We ran r2SCAN shifted to the HSE06 gap on monoclinic ZnSrPoO5 (C2/c) and found that its calculated onset above band gap is 0.28 eV, its onset of direct absorption at 10 per μm is 2.74 eV, its direct absorption at 589 nm is 0.00 per μm and its efficiency of an ideal solar cell 0.5 μm thick by direct absorption is 14.1 %.
We ran r2SCAN+rVV10 on tetragonal Cs2N3Br (P4/mbm) and found that its mean Bader charge (Cs) is 0.85 e, its mean Bader charge (N) is -0.29 e and its mean Bader charge (Br) is -0.83 e.